* ordered Hg0.5Zn0.5S [P3m1]: DFT (PBE) electron effective mass 0.08 m_0
* ordered WS1.25Se0.75 [Pm], +2% biaxial strain in the (001) plane: DFT-LDA electron effective mass 0.43 m_0
* ordered Sr0.875Ca0.125ZrO3 [Pm-3m]: DFT (PBE) electron effective mass 0.51 m_0
* Mg3Al3InSc2O12 [Cm], +0.5% biaxial strain in the (001) plane: DFT (PBEsol) electron effective mass 0.40 m_0
* Na2PtO6 [R-3]: DFT (PBE) (remark: doubtful) electron effective mass 0.97 m_0
* AlScLa2O6 [R-3], -1% biaxial strain in the (0001) plane: DFT (PBEsol) electron effective mass 1.61 m_0
* ordered Na0.5Li0.5NbO3 [R3], -1.2% biaxial strain in the (0001) plane: GLLB-SC (remark: doubtful) electron effective mass 1.73 m_0
* ordered Ge0.5Si2.5N4 [Pm], +0.75% biaxial strain in the (001) plane: DFT (PBE) electron effective mass 0.46 m_0
* hexagonal La2O3 [P-3m1], -4.5% biaxial strain in the (11-20) plane: r2SCAN meta-GGA electron effective mass 1.09 m_0
* TiHfY2O7 [Cm], -1% biaxial strain in the (010) plane: DFT (PBEsol) (remark: doubtful) electron effective mass 6.39 m_0
* VGaC2 [P3m1], -0.75% uniaxial strain along [0001]: DFT (PBE) electron effective mass 6.15 m_0
* TaLi5O5 [C2/m]: DFT-LDA (remark: doubtful) electron effective mass 0.87 m_0
* Ge5HfN8 [Pm]: DFT (PBE) electron effective mass 0.24 m_0
* diopside (MgCaSi2O6), +1% biaxial strain in the (001) plane: DFT (PBEsol) electron effective mass 0.43 m_0
* GeSc4Te7 [P-3m1], +1.6% biaxial strain in the (0001) plane: DFT (PBE) electron effective mass 0.66 m_0
* petedunnite (ZnCaSi2O6): DFT (PBEsol) electron effective mass 0.40 m_0
* fluorite-type SrCl2 [Fm-3m], +1% biaxial strain in the (001) plane: r2SCAN+D3(BJ)-ATM electron effective mass 0.40 m_0
* ordered LiTa0.5Nb0.5O3 [R-3], at 9 GPa: DFT (PBE) electron effective mass 0.65 m_0
* InScO3 [R32]: DFT (PBE) electron effective mass 0.36 m_0
* ordered Sn0.75Si0.25O2 [R-3]: DFT (PBEsol) electron effective mass 0.17 m_0
* BiAs5Se2Te7, isolated sheet, on the lattice of BiSb5Se2Te7: r2SCAN meta-GGA electron effective mass 0.15 m_0
* Cd2ZnCl6 [C2/m]: DFT-LDA electron effective mass 0.32 m_0
* InSbSe3 [R3m], +1.5% biaxial strain in the (0001) plane, other dimensions held: r2SCAN+D3(BJ) electron effective mass 0.22 m_0
* TiAlPbLaO6 [F-43m]: SCAN electron effective mass 1.51 m_0
* AlB3N4 [Imm2], at 1.5 GPa: GFN1-xTB (tight binding) (remark: doubtful: it relaxed to a cell whose proportions differ from the given one's by over 8%) electron effective mass 1.31 m_0
* Ga2AlP3 [P3m1]: DFT-LDA electron effective mass 0.37 m_0
* Pb4Zn2SeTe5 [Pm]: GLLB-SC (remark: doubtful) electron effective mass 0.41 m_0
* TiO2 [P3221], -1.5% biaxial strain in the (0001) plane: DFT (PBEsol) electron effective mass 1.16 m_0; vs experiment: unstrained TiO2 (anatase, I41/amd): electron mass = 1 m_e (single crystal)
* ordered Ga0.5Al0.5P0.5As0.5 [P3m1], -1% biaxial strain in the (0001) plane: GLLB-SC electron effective mass 0.34 m_0
* Bi3Ba4NaO [I4/mcm], +3% uniaxial strain along [001]: DFT (PBEsol) (remark: doubtful: the gap is so narrow that the bands may be inverted) electron effective mass 0.39 m_0
* SnTiSi2O8 [C2]: DFT (PBEsol) (remark: doubtful: the cells may differ in a second way, such as a distortion that only some of them made, so their differences needn't come from the stated change) electron effective mass 1.05 m_0
* TiSiC2 [P3m1]: DFT (PBEsol) electron effective mass 0.46 m_0